First-principles data

When ScPt6Sb (space group P4/mmm) is calculated with r2SCAN+rVV10, the volumetric mass density is 17.36 g/cm³, the formation energy with respect to competing phases is 46 meV per atom, the cohesive energy E_c is 6.13 eV/atom and the DOS(E_F) is 0.39 per eV per atom. We ran vdW-DF3-opt2 on Nb2TiTe6 (space group C2/m, No. 12) and found that its volumetric mass density is 7.06 g/cm³, its formation energy with respect to competing phases is 25 meV per atom and its DOS(E_F) is 0.68 per eV per atom.